Simulation summary

According to DFT (r2SCAN), orthorhombic In₂AlN₃ in Cmc2₁ has a shear modulus of 77 GPa and a Young's modulus of 200 GPa.
At the DFT (r2SCAN) level, tetragonal Pt₂₇Cu₅ in I4/mmm shows a shear modulus of 77 GPa and a Young's modulus of 209 GPa.
At the DFT (r2SCAN) level, Ti7Rh10Ga3 in Cm shows a shear modulus of 48 GPa and a Young's modulus of 134 GPa.
According to r2SCAN+D4, orthorhombic BiMoO₄Cl in Pca2₁ has a shear modulus of 23 GPa and a Young's modulus of 54 GPa.
According to DFT (r2SCAN), cubic Li₂PtGa in F4̄3m has a shear modulus of 36 GPa and a Young's modulus of 95 GPa.
At the r2SCAN+rVV10 level, monoclinic BiGaS₃ in Pm shows a shear modulus of 17 GPa and a Young's modulus of 43 GPa.
At the DFT (r2SCAN) level, calcite-type ScBO₃ shows a shear modulus of 86 GPa and a Young's modulus of 222 GPa.
According to DFT (r2SCAN), PtZnAl4As4 in I-4 has a shear modulus of 33 GPa and a Young's modulus of 86 GPa.
At the DFT (r2SCAN) level, rhombohedral YInTe₂ in R3̄m shows a shear modulus of 21 GPa and a Young's modulus of 51 GPa.
According to DFT (r2SCAN), tetragonal Ta₇Sb₂O in I4/mmm has a shear modulus of 32 GPa and a Young's modulus of 85 GPa.
According to DFT (r2SCAN), orthorhombic CaGdAlO₄ in Cmcm has a shear modulus of 112 GPa and a Young's modulus of 278 GPa.
According to DFT (r2SCAN), monoclinic La₂ScZrSnSiN in C2/m has a shear modulus of 53 GPa and a Young's modulus of 130 GPa.